Computed values

r²SCAN+rVV10 predicts that Ni2Cu2Al2In (Amm2, no. 38) (remark: doubtful: it includes the strain energy of another functional's geometry) has an energy relative to the composition-weighted average of Ni2Cu2Al3 and Ni2Cu2In3 in their I4mm forms of 45.75 meV atom⁻¹.